First-principles data

Ti₄CP₂N (space group #164) | PET-OMAD-S (machine-learned potential) | G_Hill 127.5 GPa | VRH-averaged elastic modulus E 313.5 GPa | C11 307.0 GPa | C12 113.5 GPa | C13 135.5 GPa | C33 368.2 GPa